With PBEsol, we obtain for tellurium (Te) (P3<sub>1</sub>21, trigonal) (remark: doubtful: two programs disagree under PBEsol) a linear thermal expansion coefficient parallel to the c axis at 300 K of 4.384 ppm/K. Experiment gives it a linear thermal expansion coefficient of -1.6 10⁻⁶/K (A8, along c). Calculations on NaHO (Cmc21) with r2SCAN yield a D<sub>calc</sub> of 2.240 g/cm³, a mean nearest-neighbour distance of 1.416 angstrom, a lattice parameter a of 3.437 angstrom, a b-axis lattice constant of 10.29 angstrom, a unit-cell parameter c of 3.352 angstrom and an average Na-site bond length (11 nearest neighbors) of 2.556 angstrom. Experimentally, NaHO (Cmcm) has a density of 2.03 g/cm³.